{"formula": "Rh3Bi2S2", "sg": "C2/m", "case": "Sn substituting for Bi (site 1 of 2), 25% Sn", "xc": "DFT-PBE", "density of states within about 0.4 eV of the Fermi energy [states/eV per atom]": 0.516}
{"formula": "D019 yttrium trialuminide", "case": "neutral v_Y center, 24-atom cell", "xc": "LAK", "density of states within about 0.4 eV of the Fermi energy [states/eV per atom]": 0.380}
{"formula": "PdIr2PtGe2Si2", "sg": "Pm, no. 6", "xc": "SCAN", "density of states within about 0.4 eV of the Fermi energy [states/eV per atom]": 0.161}
{"formula": "Ni2P", "sg": "P-62m", "case": "neutral P-on-Ni antisite (11-fold site), 27-atom cell", "xc": "DFT-PBEsol", "density of states within about 0.4 eV of the Fermi energy [states/eV per atom]": 0.525}